Calculations on the reaction Rh(acac)(CO)2* → Rh(acac)(CO)* + CO* on Rh(211) precovered with 7.3 CO per nm² (1.78 nm² cell, acac: acetylacetonate) with rev-vdW-DF2 yield a Rh-C bond length in the transition state (breaking bond) of 2.63 Å, a TS imaginary mode frequency with a frozen slab (absolute value) of 79 cm^-1, a Bader charge on the adsorbate in the transition state (net) of -0.07 e and a zero-point energy correction to the forward activation energy of -0.01 eV.